Simulation summary

When the Al–Si complex (AlGe–SiGe) in quartz-type germanium oxide (charge 0, spin 1/2, about C1 symmetry, nucleus: Si with 4 O at 1.60 to 1.63 Å, part of the defect, 3.48 Å from the atom with the most spin) is calculated with DD-PBE0 on HSE06 geometries (remark: HSE06, which gave the structure, may spread the hole too far), the integrated spin magnetization in the atom's Voronoi volume is -0.001 electrons. When an isolated Pt adatom on clean wurtzite ZnO(10-10) is calculated with r²SCAN+rVV10, the d_min(adatom–O) at the saddle point of the lowest-energy hopping path is 1.91 angstrom, the elevation above the unadsorbed surface's outermost atom at the activated state of the easiest hop is 0.98 angstrom, the net Bader charge at the saddle point of the lowest-energy hopping path is -0.10 e and the absolute value of the Hirshfeld-projected spin moment on the adatom, easiest-hop TS is 0.00 Bohr magnetons. We ran rev-vdW-DF2 on the outward F diffusion step at the Ti5Si3(0001) surface terminated by Si and Ti (least tightly bound of 5 adsorbed F per cell (10.4 per nm²), returning to its most stable surface site from its most stable site up to 2.15 Å below, with the others kept on the surface) (remark: not checked against measurements) and found that its overall electronic energy barrier (w/o ZPVE) is 2.42 eV, its ΔE_ZPE (transition state minus initial state) is -0.01 eV and its ν0(300 °C) is 5e+12 s⁻¹. When a C atom (in C2H6Ga; bonded to 3 H and Ga; one of 2 alike) of reacted GaMe3 (split into C2H6Ga (on Si) and CH3 (on Si)) on bare silicon (111) in the adatom and rest-atom (2×2) reconstruction (adsorbate coverage of 0.65 per nm²) is calculated with r²SCAN ΔSCF on r²SCAN+rVV10 geometries (remark: not checked against measurements; the real surface's full reconstruction is left out; other products may be lower), the C 1s binding energy shift with respect to C bound to 3 H and one Ga in gaseous trimethylgallium is -0.88 eV, the ground-state (initial-state) contribution to the C 1s CLS relative to C bonded to 3 H and Ga in gas-phase GaMe3 is 0.85 eV and the relaxation part of the C 1s core-level binding-energy shift relative to C with 3 H and Ga neighbors in isolated gas-phase GaMe3 is -1.73 eV. We ran r²SCAN on r²SCAN+rVV10 geometries on a surface Hf atom (bonded to 5 O, and to P of the adsorbate; 0.9 Å below the adsorbate-free surface's top heavy atom) beside intact adsorbed PH3 on clean monoclinic HfO2(001) surface (adsorbate coverage of 0.95 per nm²) (remark: the surface is metastable, as it has a lower form) and found that its atoms-in-molecules (AIM) charge on Hf in the ground state is 2.55 e and its Bader charge on Hf in the core-hole state, including the charge of the hole is 2.65 e. When an O atom (bonded to 1 In and 3 Zn; 3.11 Å from the defect) at interstitial H (charge +1; as a hydroxyl; nearest metals Zn at 2.4 Å, Zn at 2.4 Å, Zn at 2.6 Å, Zn at 2.6 Å and In at 2.6 Å) in amorphous ternary oxide containing indium and zinc in a mole ratio of 1 to 3 is calculated with r2SCAN (remark: not checked against measurements; a learned potential made the glass; without the cell's charged background, about 0.2 eV higher per unit of positive charge; with the core hole its sign may differ), the initial-state oxygen 1s core-electron binding energy minus its mean value in the film without defects is 0.16 eV and the change in the atom's initial-state O 1s binding energy on introducing the defect is -0.03 eV. We ran PBE0-D3(BJ)/SMD//B3LYP-D4 on the aqueous Si(OH)F2-OSiH3 + H3PO4 reaction (Si–O cleavage, SiO2 cluster model) (microsolvated by 6 extra waters, 1 mol/L etchant, associative route) (remark: this method missed its lab check; in ωB97M-V/SMD it lies below a neighboring minimum, so is no barrier from that side) and found that its ΔG(separated reactants → TS2) at 25 °C (H transfer) is 47.6 kJ/mol and its relative Gibbs energy of TS3 (Si-O scission, 25 °C, separated reactants = 0) is 51.8 kJ/mol. When the reaction Ga* + Cl* + H2(g) → GaH* + HCl(g) at a top Ga atom (originally bonded to 3 N and 2 Cl) on GaN(0001) with 75 % Cl coverage relative to top-layer Ga (1.05 nm² slab cell) is calculated with RPBE//r²SCAN+rVV10 (remark: not checked against measurements; the polar slab has an unscreened field), the ligand uptake energy (negative = exothermic) is 0.37 eV. When diffusion of the pair of substitutional Cu and a vacancy on Si sites along the Σ11 (113)[1-10] symmetric tilt grain boundary in fluorite NiSi2 is calculated with PBEsol (remark: not checked against measurements), the segregation energy relative to the same defect in bulk NiSi2 (negative = favourable) is 0.22 eV. We ran TASK on V_O with added N near the a-Al2O3/a-InGaZnO4 interface (1.4 Å deep in a-Al2O3, measured from interface 2) (remark: one site in one model; a metastable level in HSE06; the passivant doesn't stay bonded at the defect; includes a wider rearrangement of the stack; an unsure charge correction; the same calculation in HSE06 missed its lab check) and found that its ε(+4/+3) − E_VBM, a-InGaZnO4 is 2.11 eV. When Li-doped wurtzite Zn0.67Mg0.33O with 4.17% cation substitution and compensating O vacancies on 2.08% of O sites (no applied stress, one quasirandom Zn30Mg16Li2O47 supercell, lowest-energy route found for polarity inversion of 48 f.u., path unconstrained) is calculated with HSE06 on r²SCAN+rVV10 geometries (remark: not checked against measurements; its saddle is one of uniform reversal), the polarization switching barrier is 54.4 meV per formula unit. When In segregated to the coincidence interface between Ru(0001) and O-terminated alpha-quartz SiO2(0001) (interfacial solute density of one atom per 0.82 nm², 13:4 surface cells in coincidence at 13.9°, SiO2 side strained by -0.9% and -0.9%) is calculated with PBEsol (remark: the same calculation in r2SCAN missed its lab check; an idealized interface, with no sites tried inside the SiO2; the fracture surfaces are metastable; the bare oxygen-rich face may have a lower form), the ΔW_sep per solute atom (Rice-Wang), solute on the Ru fracture surface, negative for embrittlement is -0.78 eV. When the Ca–N complex (CaY–NO) in cubic yttrium(III) oxide (No. 206) (charge -1, spin 1/2, on the Y site with 6 O at a mean 2.28 Å, about C1 symmetry, nucleus: Y with 1 N at 2.27 Å and 5 O at 2.27 to 2.33 Å, 2.27 Å from the atom with the most spin) is calculated with r²SCAN on HSE06 geometries, the integrated spin magnetization in the atom's Voronoi volume is -0.007 electrons. When oxidation in aqueous solution of the Si-Si bond in SiHF-Si on an edge of a ten-silicon-atom cage capped with H, mimicking a (100) face, by H2O2 together with HF (extra explicit H2O: 3, etchant: 1 M and preassociated, oxidation: multistep) is calculated with ωB97M-V/C-PCM//B3LYP-D4 (remark: this method missed its lab check; the change with temperature is unreliable), the log10 of the reaction rate per bond in 1/s from the Eyring equation at 80 °C with the preassociated etchant complex at 1 M is -1.0. When the gas-phase dissociation NiF(iPr-amd)⁻ → Ni(iPr-amd) + F⁻ (iPr-amd: N,N'-diisopropylacetamidinato) is calculated with ωB97M-V//ωB97X-D3(BJ) (remark: not checked against measurements), the ΔE_diss(0 K) is 2.83 eV. We ran PBEsol on scandium and hydrogen co-doped monoclinic ZrO2 (P21/c) with cation-site and anion-site dopant fractions of 6.25% and 3.12% respectively (unstressed, disorder represented by a single Zr30Sc2O62H2 quasirandom cell) (remark: not checked against measurements) and found that its minimum pseudocubic lattice parameter is 5.131 angstrom, its bpc (apc ≤ bpc ≤ cpc) is 5.193 angstrom and its longest cell edge in the pseudocubic setting is 5.296 angstrom.